Calculated properties

MnTa5 in No. 123 by r2SCAN meta-GGA -> R(450 nm) 53 %, R(550 nm) 55 %, R(633 nm) 57 %, R(650 nm) 57 %
BiInTl in No. 187 by r2SCAN+rVV10 -> R(450 nm) 75 %, R(550 nm) 64 %, R(633 nm) 64 %, R(650 nm) 65 %
In3ZnSr in No. 63 by r2SCAN meta-GGA -> R(450 nm) 67 %, R(550 nm) 57 %, R(633 nm) 60 %, R(650 nm) 61 %
Al3ZnAg2 in No. 123 by r2SCAN meta-GGA -> R(450 nm) 75 %, R(550 nm) 78 %, R(633 nm) 80 %, R(650 nm) 81 %
HfScSe3 in No. 12 by r2SCAN meta-GGA -> R(450 nm) 32 %, R(550 nm) 25 %, R(633 nm) 19 %, R(650 nm) 18 %
Ga5Mg in No. 8 by r2SCAN meta-GGA -> R(450 nm) 90 %, R(550 nm) 89 %, R(633 nm) 88 %, R(650 nm) 88 %
Ba2BiO4 in I4/mmm by r2SCAN meta-GGA -> R(450 nm) 16 %, R(550 nm) 11 %, R(633 nm) 7 %, R(650 nm) 6 %
ScHf2NiIr2Al3 in Amm2 by r2SCAN meta-GGA -> R(450 nm) 53 %, R(550 nm) 49 %, R(633 nm) 51 %, R(650 nm) 53 %